Computed values

r²SCAN+rVV10 predicts that HfNb₂O₇ (C2/c, No. 15) has a density of 6.52 g/cm³ and a cohesive energy of 7.21 eV/atom.

r²SCAN predicts that V5Mn2Zn3 (P4/mmm) has a magnetic moment of 0.21 μB per atom.

r²SCAN+rVV10 predicts that TiMoSe₂S₂ (P3m1, No. 156) has a bulk modulus of 46 GPa.

r²SCAN gives Mn₃Co₄Ga₅ (P2/m, No. 10) a bulk modulus of 131 GPa.

r²SCAN gives Nb6C (P-3m1) a formation energy of 0.02 eV per atom.

r²SCAN gives Ti₄Mn₅NiGe₂ (Amm2, No. 38) a magnetic moment of 0.40 μB per atom.

r²SCAN predicts that Y₂TiO₅ (C2/m, No. 12) (spin polarisation off) has a computed least direct gap of 3.20 eV.

r²SCAN gives V₂Mn₃Al (P3̄m1, No. 164) a largest atomic moment of 3.02 μB, a magnetisation of 0.59 T and a size of the spin polarisation at Fermi level of 57 %.